Q: What does the study of a defect in HSE06 (in r2SCAN+rVV10's lattice) give for Va_S in cinnabar (HgS)?
A: The donor level below the CBM (HSE06) is 1.46 eV and the HSE06-calculated depth of the deepest anion vacancy defect level, measured from the nearer of the VBM and CBM is 0.84 eV.

Q: What does the study of a defect in HSE06 (with r2SCAN's lattice and size correction) give for H_i in Ba3Ge2Te6 (space group R-3c, rhombohedral)?
A: The donor level below the CBM (HSE06) is 0.86 eV, the HSE06 acceptor ionisation energy of the defect, measured from the top of the valence band is 1.10 eV, the deepest defect level from the nearest band edge (HSE06) is 0.86 eV and the HSE06 formation energy of H_i⁺ at the VBM (H2 gas reference) is 0.68 eV.

Q: What does the study of a defect in HSE06 (with r2SCAN's lattice and size correction) give for Cu_La in GaLa2N3 (space group C2/c, monoclinic)?
A: The donor level below the CBM (HSE06) is 1.76 eV, the HSE06 acceptor ionisation energy of the defect, measured from the top of the valence band is 0.87 eV and the deepest defect level from the nearest band edge (HSE06) is 0.87 eV.

Task: estimate the the study of a defect in HSE06 (with r2SCAN+rVV10's lattice and size correction) result for H_i in BeZn2CdTe4 (space group Pmn2_1, orthorhombic).
Answer: donor level below the CBM (HSE06) 1.59 eV, HSE06 acceptor ionisation energy of the defect, measured from the top of the valence band 0.95 eV, deepest defect level from the nearest band edge (HSE06) 0.95 eV and HSE06 formation energy of H_i⁺ at the VBM (H2 gas reference) 1.25 eV

Q: What does the study of a defect in HSE06 (with r2SCAN+rVV10's lattice and size correction) give for H_i in Hg2Cu3I7 (space group C222_1, orthorhombic)?
A: The donor level below the CBM (HSE06) is 0.85 eV, the HSE06 acceptor ionisation energy of the defect, measured from the top of the valence band is 0.85 eV, the deepest defect level from the nearest band edge (HSE06) is 0.85 eV and the HSE06 formation energy of H_i⁺ at the VBM (H2 gas reference) is 1.28 eV.

Task: estimate the the study of a defect in HSE06 (with r2SCAN's lattice and size correction) result for H_i in ordered CuGa0.5Al0.5Te2 (space group I-4, tetragonal).
Answer: donor level below the CBM (HSE06) 1.01 eV, HSE06 acceptor ionisation energy of the defect, measured from the top of the valence band 0.67 eV, deepest defect level from the nearest band edge (HSE06) 0.67 eV and HSE06 formation energy of H_i⁺ at the VBM (H2 gas reference) 1.42 eV

Task: estimate the a hydrogen-like model (on r2SCAN's band mass) result for Hf_Sc in perovskite ScLaO3 (remark: a hydrogen-like estimate).
Answer: donor level below the CBM (HSE06) 0.02 eV and deepest defect level from the nearest band edge (HSE06) 0.02 eV

Q: What does the study of a defect in HSE06 (with r2SCAN's lattice and size correction) give for H_i in TaCu2AgSe4 (space group P-42m, tetragonal)?
A: The donor level below the CBM (HSE06) is 1.29 eV, the HSE06 acceptor ionisation energy of the defect, measured from the top of the valence band is 1.11 eV, the deepest defect level from the nearest band edge (HSE06) is 1.11 eV and the HSE06 formation energy of H_i⁺ at the VBM (H2 gas reference) is 1.34 eV.

Q: What does a hydrogen-like model (on r2SCAN's band mass) give for Va_N in GaZn4Li7N6 (space group C222, orthorhombic) (remark: a hydrogen-like estimate)?
A: The donor level below the CBM (HSE06) is 0.02 eV.

Task: estimate the the study of a defect in HSE06 (with r2SCAN's lattice and size correction) result for S vacancy in LiCuCdGeS4 (space group Pc).
Answer: donor level below the CBM (HSE06) 2.21 eV, HSE06 acceptor ionisation energy of the defect, measured from the top of the valence band 2.44 eV and HSE06-calculated depth of the deepest anion vacancy defect level, measured from the nearer of the VBM and CBM 0.37 eV

Task: estimate the the study of a defect in HSE06 (with r2SCAN's lattice and size correction) result for Va_O in K2NiF4-type SnBa2O4.
Answer: donor level below the CBM (HSE06) 1.60 eV and HSE06-calculated depth of the deepest anion vacancy defect level, measured from the nearer of the VBM and CBM 1.68 eV

Q: What does the study of a defect in HSE06 (with r2SCAN's lattice and size correction) give for interstitial H in LaCu3Se3 (space group Pnma)?
A: The donor level below the CBM (HSE06) is 1.13 eV, the HSE06 acceptor ionisation energy of the defect, measured from the top of the valence band is 0.43 eV, the deepest defect level from the nearest band edge (HSE06) is 0.43 eV and the HSE06 formation energy of H_i⁺ at the VBM (H2 gas reference) is 1.57 eV.